Computed values

Compound	System	Method	Remark	Core-level Al 2p binding-energy shift (relative to the mean line inside the electrode without the defect) [eV]
Ti₃AlC(001)/a-HfO₂/Ti₃AlC(001) stack	Al atom (bonded to 1 O at 1.93 Å and 7 Ti at 2.74 to 3.10 Å; 3.1 Å from the defect's centre; in the electrode's outer plane) at a Ti vacancy (in the electrode's outer plane) in a stack	r2SCAN ΔSCF	atoms' shifts narrowly missed their lab check; one small model of the interface; the stack's own moments are left out; the frozen core made Al's shifts 12% off in test molecules	0.31